Calculated properties

orthorhombic Al1 Ba2 Mn1 S5 [#36]
functional: r²SCAN+rVV10
remark: has imaginary modes
most imaginary phonon frequency: -126 cm-1

Y<sub>2</sub>Zr<sub>2</sub>O<sub>5</sub>Se<sub>2</sub> [I4/mmm]
functional: r²SCAN
remark: has imaginary modes
most imaginary phonon frequency: -48 cm-1
highest phonon frequency: 940 cm-1
highest longitudinal phonon frequency at gamma: 940 cm-1

ZrCo<sub>3</sub>B<sub>2</sub> [P6/mmm]
functional: r²SCAN
remark: has imaginary modes
most imaginary phonon frequency: -90 cm-1
highest phonon frequency: 735 cm-1

SrO<sub>2</sub> (strontium peroxide) [P4<sub>2</sub>/mnm]
functional: r²SCAN
remark: has imaginary modes
most imaginary phonon frequency: -162 cm-1
highest phonon frequency: 997 cm-1

GeVF<sub>4</sub> [Pmn2<sub>1</sub>]
functional: r²SCAN+U
remark: has imaginary modes
most imaginary phonon frequency: -54 cm-1
highest phonon frequency: 537 cm-1
highest longitudinal phonon frequency at gamma: 536 cm-1

BaV<sub>2</sub>O<sub>5</sub> [Pmmn]
functional: r²SCAN+U
remark: has imaginary modes
most imaginary phonon frequency: -33 cm-1
highest phonon frequency: 995 cm-1
highest longitudinal phonon frequency at gamma: 994 cm-1

LaAgTeS [R-3m]
functional: r²SCAN+rVV10
remark: has imaginary modes
most imaginary phonon frequency: -13 cm-1
highest phonon frequency: 290 cm-1
highest longitudinal phonon frequency at gamma: 282 cm-1

TlYMo<sub>2</sub>O<sub>8</sub> [P-3m1]
functional: r²SCAN
remark: has imaginary modes
most imaginary phonon frequency: -18 cm-1
highest phonon frequency: 971 cm-1

La<sub>3</sub>YN<sub>4</sub> [P2/c]
functional: r²SCAN
remark: has imaginary modes
most imaginary phonon frequency: -186 cm-1
highest phonon frequency: 509 cm-1

Tb<sub>3</sub>Si<sub>2</sub>O<sub>6</sub>Cl<sub>5</sub> [C2/m]
functional: r²SCAN
remark: has imaginary modes
most imaginary phonon frequency: -113 cm-1
highest phonon frequency: 1152 cm-1
highest longitudinal phonon frequency at gamma: 1152 cm-1

LaMnInTe<sub>3</sub> [Cmcm]
functional: r²SCAN+rVV10
remark: has imaginary modes
most imaginary phonon frequency: -15 cm-1
highest phonon frequency: 205 cm-1
highest longitudinal phonon frequency at gamma: 204 cm-1

K<sub>3</sub>MoF<sub>6</sub> (potassium hexafluoromolybdate(III)) [Fm-3m]
functional: r²SCAN+U
remark: has imaginary modes
most imaginary phonon frequency: -105 cm-1
highest phonon frequency: 557 cm-1

anti-K2NiF4-type Sr<sub>4</sub>Sb<sub>2</sub>O
functional: r²SCAN+rVV10
remark: has imaginary modes
most imaginary phonon frequency: -32 cm-1
highest phonon frequency: 405 cm-1
highest longitudinal phonon frequency at gamma: 348 cm-1

CaAgIrF<sub>6</sub> [P-31c]
functional: r²SCAN
remark: has imaginary modes
most imaginary phonon frequency: -16 cm-1
highest phonon frequency: 535 cm-1
highest longitudinal phonon frequency at gamma: 535 cm-1

BiSc(PO<sub>4</sub>)<sub>2</sub> [P-3m1]
functional: r²SCAN
remark: has imaginary modes
most imaginary phonon frequency: -108 cm-1
highest phonon frequency: 1166 cm-1
highest longitudinal phonon frequency at gamma: 1145 cm-1

α'-strontium orthosilicate
functional: r²SCAN
remark: has imaginary modes
most imaginary phonon frequency: -61 cm-1
highest phonon frequency: 1033 cm-1
highest longitudinal phonon frequency at gamma: 1033 cm-1